formula & symmetry & system & method & calculated VBM–CBM gap [eV] \\
\hline
Ni2SSe2 & No. 166 & under 6 GPa pressure & PBEsol+DMFT & 0.00 \\
Fe6GeIn & No. 123 & +3% [110]/[001] shear strain & PBEsol & 0.00 \\